Within DFT-PBE, K2NiF4-type barium orthoplumbate (P = 5 GPa) is found to have a ΔV/V of -5.104 %.
Within PBEsol+U, cubic BaTiO3 [Pm-3m] is found to have an effective mass of electrons of 0.63 m_0. Experiment gives BaTiO3 (phase not stated) an electron mass of 10 m_e (smallest effective mass, slightly oxygen-deficient).
Within DFT-PBE, ordered Ga0.8Al0.2As0.4Sb0.6 [R3m] is found to have a formation energy per atom of -0.22 eV/atom.
Within DFT-PBE, ordered Mg0.5Zn0.5O [C2/m] is found to have an atomic volume of 9.9 Å3/atom.